Calculated properties

We ran GGA-PBEsol on CaIn2CdCl6 (No. 146) and found that its mean atomic volume is 27.9 Å^3/atom. We ran HSE on YbCoIn2 (No. 63) and found that its calculated E_gap is 0.00 eV. We ran GGA-PBEsol on Ba3CaTe2Se2 (No. 65) and found that its mean atomic volume is 36.3 Å^3/atom. We ran PET-OMat-S (machine-learned potential) on ScRh2NiB (No. 123) (remark: without LO-TO splitting) and found that its highest phonon wavenumber at q = 0 (without LO–TO splitting) is 606 cm⁻¹. Measurements on unstrained V2O5 (Pmmn) find a band gap of 2.3 eV. We ran GGA-PBEsol on alpha-V2O5 (Pmmn) (+1.5% shear strain between [010] and [001]) and found that its calculated E_gap is 1.75 eV. When CdGaAlSe2TeS (No. 1) is calculated with optB88-vdW, the calculated smallest direct gap is 1.561 eV. We ran r²SCAN on In2Ga2GeO8 (C2/m) (-2% biaxial strain in the (001) plane) and found that its maximum distance from Ga to its first-shell neighbors is 1.873 Å and its (001) out-of-plane strain is 1.712 %. When MgAu2Ga (No. 225) (under biaxial strain of +0.8% in the (001) plane) is calculated with PET-MAD-S 1.6 (machine-learned potential), the strain-induced change in total energy is -0.108 meV atom⁻¹ and the ⟨σ_∥⟩ (tension positive) is -0.103 GPa. When Rb2NiF5 (P4/mmm) (spins alternating (100) planes) is calculated with GGA-PBEsol, the mean atomic volume is 17.7 Å^3/atom. We ran r²SCAN on BaLuAgS3 (No. 63) (under biaxial strain of +1% in the (001) plane, other dimensions fixed) and found that its direction-averaged hole mass m_h (harmonic mean) is 0.618 m₀, its strain-induced change in total energy is 1.702 meV atom⁻¹ and its ⟨σ_∥⟩ (tension positive) is 1.324 GPa. We ran r²SCAN on Ti3ZrO (Pm-3m) and found that its mean atomic volume is 15.3 Å^3/atom. We ran MACE-MPA-0 (machine-learned potential) on Sr2ScAgO6 (No. 225) and found that its G_VRH is 53.42 GPa, its aggregate Young's modulus Y (VRH) is 139.1 GPa, its elastic stiffness c11 is 221.7 GPa, its elastic stiffness c12 is 65.01 GPa, its elastic stiffness c44 is 41.16 GPa and its Poisson's ratio (Hill) is 0.302. When Ca2CoAu3 (No. 12) is calculated with GGA-PBEsol, the longitudinal wave velocity of the polycrystalline aggregate is 3.630 km/s, the shear sound speed (polycrystalline) is 1.780 km/s and the Debye temperature (elastic) is 223.0 K. When MoTiS2Se2 (No. 187) is calculated with optB88-vdW, the electronic density of states near the Fermi level (within about 0.2 eV) is 0.380 states/eV per atom. When PtNi4 (No. 139) (spin-restricted) is calculated with HSE, the mean atomic volume is 11.5 Å^3/atom. We ran HSE on Ba2CaSn2O7 (No. 139) (under 10 GPa pressure) and found that its lattice parameter a is 4.004 Å, its c lattice constant is 20.78 Å, its ρ_calc is 6.620 g/cm³, its average nearest-neighbor distance ⟨d_NN⟩ is 2.154 Å and its Ca-site bond length averaged over the 12 nearest neighbours is 2.777 Å.